| compound | symmetry | case | method | remark | substitution energy [eV] |
|---|---|---|---|---|---|
| TiAu4 | #12 | Pb_Ti, 1 of 6 replaced | r²SCAN+rVV10 | doubtful: it includes the strain energy of another functional's geometry | 2.07 |
| hcp Mg | P63/mmc | Pb substituting for Mg, 1 in 36 | GGA-PBEsol | doubtful | -0.35 |
| Be12Au | #139 | Cu_Au, 1 of 4 replaced | HSE06 hybrid DFT | - | 0.33 |
| NiO (nickel monoxide) | #166 | Ca_Ni, 1 of 14 replaced | r2SCAN meta-GGA | - | -3.62 |
| VSn2PtSe8 | #10 | N_Se (next to 1 Pt and 2 Sn), 1 of 16 replaced | MACE-MPA-0 (machine-learned potential) | doubtful: it includes the strain energy of another functional's geometry | 2.30 |
| Ti3Ga | #223 | Ge_Ga, 1 of 8 replaced | vdW-DF3-opt2 | doubtful: it includes the strain energy of another functional's geometry | -0.40 |
| ScNbAs | #129 | Hf_Sc, 1 of 8 replaced | HSE06 hybrid DFT | - | 0.35 |
| 3R β-CuCNS | #160 | W_Cu, 1 of 8 replaced | MS0 | doubtful: it includes the strain energy of another functional's geometry | 4.77 |
| Cd4HgO5 | C2/m | S substituting for O (next to 6 Cd), 1 in 15 | r2SCAN meta-GGA | - | 1.69 |
| A15 Ta3Sn | - | Bi_Ta, 1 of 24 replaced | optB88-vdW | doubtful: it includes the strain energy of another functional's geometry | 1.99 |
| Mo3Te4 | #148 | Ta_Mo, 1 of 12 replaced | r²SCAN+SOC | doubtful: it includes the strain energy of another functional's geometry | 0.07 |
| Ba2ZnSi2O7 | #15 | S_O (site 4 of 4), 1 of 14 replaced | HSE06 hybrid DFT | - | 3.11 |